We ran DFT (r2SCAN) on an O atom (bonded to 3 In and 1 Ga; 3.12 Å from the defect) at interstitial H (charge -1; as H on metal; nearest metals Ga at 1.7 Å, In at 1.9 Å, Ga at 3.0 Å, Ga at 3.3 Å and In at 3.3 Å) in amorphous In-Ga oxide (In:Ga = 1:2) (remark: not checked against measurements; a learned potential made the glass; usually not the lowest form at this charge; without the cell's charged background, about 0.2 eV higher per unit of positive charge; with the core hole its sign may differ) and found that its initial-state O 1s binding-energy shift (relative to its element's mean in the defect-free film) is -0.03 eV and its initial-state O 1s binding-energy shift (relative to the same atom without the defect) is -0.05 eV. When a surface Si atom (bonded to O and 2 C; 1.4 Å below the adsorbate-free surface's top heavy atom) beside reacted atomic H (turned into CH4 (with CH3 from the slab, with no bond to the surface)) on TMS-functionalized α-cristobalite SiO2(101) with 2.4 O-TMS and 2.4 OH per nm² (θ = 0.61 nm⁻²) is calculated with r2SCAN+rVV10 (remark: one of several forms of this termination; other products may be lower), the bond length Si-O is 1.66 Å and the bond length Si-C is 1.87 Å. We ran RPBE ΔSCF on r2SCAN+rVV10 geometries on a surface Co atom (bonded to 9 Co, and to 2 N of the adsorbate; level with the adsorbate-free surface's top heavy atom) beside intact adsorbed N2O on adsorbate-free Co (0001) facet (θ = 1.19 nm⁻²) (remark: its calibration, in a metal, may not carry over; at best metastable, as a reacted form is lower; about the mean of a spin-split line) and found that its core-level Co 2p3/2 binding energy (from the Fermi level, calibrated to one measured line) is 778.15 eV. When the gas-phase ion-pair formation e⁻ + SnF(hmds) → Sn(hmds)⁺ + F⁻ + e⁻ (hmds: bis(trimethylsilyl)amido) is calculated with PBE0-D3(BJ)//ωB97X-D3(BJ) (remark: not checked against measurements), the thermochemical threshold energy at 0 K is 7.59 eV. When (0001)-oriented wurtzite-type Al0.86Sc0.14N between Co(0001) electrodes at zero bias (t = 8 cation layers, cation-ordered alloy (minority species in zigzag chains), Co (hcp) lattice-matched to the film by straining the metal, abrupt monodomain model) is calculated with PBEsol on r2SCAN+rVV10 geometries (remark: not checked against measurements; an electrode reconstructed), the out-of-plane electric field in the film (negative if it opposes the polarization) is 1.2 MV/cm. When N-covered W(110) at a coverage of 1.2 N atoms/nm², starting from the clean surface (cell area 0.85 nm²) is calculated with r2SCAN+rVV10, the mean Bader charge (added N bonded to 3 W) is -1.36 e and the mean N-W bond length (added N bonded to 3 W) is 2.020 Å. We ran DD-r2SCAN on a complex of a vacancy on the Hf sublattice and W incorporated on the Hf sublattice in monoclinic HfO2 [P21/c, #14] (total spin moment of 1 μB in the +1 charge state and 0 μB in the 0 charge state, with a metastable structure in the 0 charge state) (remark: one charge is never the lowest (negative U); the host also self-traps holes; such barriers missed their lab check, and real ones can be far lower) and found that its Marcus capture barrier (hole capture at charge 0) is 0.05 eV. We ran harmonic transition-state theory on RPBE//rev-vdW-DF2 on SiHCl3* → SiHCl2* + Cl* on NiSi(111) (Ni/Si-terminated) with 1.9 nm⁻² of preadsorbed N,N'-dimethylacetamidinate (1.54 nm² cell, Me-amd: N,N'-dimethylacetamidinate) (remark: the layer rearranges into a higher form than its reference, and a lower one may exist; the search may have missed a lower arrangement of the layer; the path may rise further; only an estimate, as no saddle converged) and found that its log10 of the backward rate constant in s⁻¹ (300 °C, per site at unit coverages) is -13.8 and its log10 of the reaction probability per collision from the gas (300 °C, if the layer doesn't block it) is -15.3. When the elementary step Si3H8* → SiH3SiH2SiH2* + H* on the Cl-precovered (6.3 per nm²) Si-terminated PtSi(011) surface, axes b < a < c (A = 1.58 nm²) is calculated with rev-vdW-DF2 (remark: not checked against measurements; the surface itself rearranges), the reaction energy (each species adsorbed separately) is 0.16 eV. When Ca on Ga's site next to Cd on Ga's site in wurtzite GaN [P63mc] (charge -1, spin 1/2, about Cs symmetry, nucleus: Ga with 4 N at 1.90 to 1.96 Å, 3.55 Å from the atom with the most spin, mean of 2 alike) is calculated with DD-PBE0 on HSE06 geometries, the quadrupole coupling eQVzz/h of ⁶⁹Ga is -12.0 MHz and the net spin on the atom (in its Voronoi cell) is -0.002 electrons. When an O atom (neighbours Ga at 1.83 Å (which has 4 O), Zn at 1.94 Å (4 O), Zn at 2.02 Å (4 O); 3.4 Å from the defect) at an O vacancy (charge 0; the missing O was bonded to 1 Ga and 3 Zn; nearest metals Ga at 1.6 Å, Zn at 1.8 Å, Zn at 2.5 Å, Zn at 2.7 Å and Ga at 3.6 Å) in a-Ga-Zn-O (cation ratio Ga:Zn = 1:1) (spectrum broadened by 1 eV, photon energies calibrated using the experimental ZnO peak) is calculated with r2SCAN with half a core hole (remark: such values missed their lab check; a learned potential made the glass), the onset of the O K-edge absorption (where the cross-section reaches 0.25 Mb) is 531.54 eV, the centroid of the O K-edge absorption (over 528 to 548 eV) is 539.15 eV, the peak energy of the O K-edge absorption (1st of 3 peaks) is 534.7 eV, the peak energy of the O K-edge absorption (2nd of 3 peaks) is 538.0 eV and the peak energy of the O K-edge absorption (3rd of 3 peaks) is 543.5 eV. We ran r2SCAN+rVV10 on the etch step (*Ge)(*GeH)GeI2 + I(g) → (*Ge)GeI3 + *GeH• (I• breaking the Ge-Ge chain bond; once the site has reacted with 1 HI) on Ge(110) capped by a monolayer of H, one on each topmost Ge (cell area 1.36 nm²) (remark: other bonds change too; without the halogen atom's spin-orbit coupling) and found that its zero-point correction to the reaction energy (from the separated reactants to the product) is -0.04 eV. When Na migration by the vacancy mechanism in RuTi [Pm-3m] (on Ru's site, paired with a vacancy of Ru) is calculated with RPBE on r2SCAN geometries (remark: not checked against measurements; an upper bound; activation energies built on it missed their lab check), the migration barrier (in all three dimensions) is 3.74 eV and the top of the highest hop in which the guest moves (above the lowest guest-vacancy pair) is 1.56 eV. We ran PBEsol on r2SCAN geometries on Pd incorporated on the Ta sublattice in TaN [P-6m2, #187] (element-rich limits at μi = μi(pure element) or where a vacancy formation energy reaches zero, other compounds neglected) (remark: not checked against measurements) and found that its solution energy (Ta-rich, Pd from bulk Pd) is 3.92 eV and its solution energy (N-rich, Pd from bulk Pd) is 1.25 eV. We ran rev-vdW-DF2 on HCN adsorbed on Al/Cu-terminated θ-CuAl2(101) (remark: this method missed its lab check) and found that its adsorption energy (negative if bound) is -1.49 eV and its formation energy (against CH4(g), NH3(g) and H2(g)) is 1.72 eV. When the non-polar Pbcn phase of Hf0.5Zr0.5O2 with 12.5% of the cations replaced by Ti (coherent with the (111) plane of the polar phase at +2% biaxial strain, in its own most stable orientation, one SQS supercell (Hf14Zr14Ti4O64)) is calculated with HSE06 on r2SCAN+rVV10 geometries (remark: not checked against measurements), the highest filled level relative to the polar Pca21 film's (aligned at the anions) is -0.19 eV and the lowest empty level relative to the polar Pca21 film's (aligned at the anions) is 0.17 eV.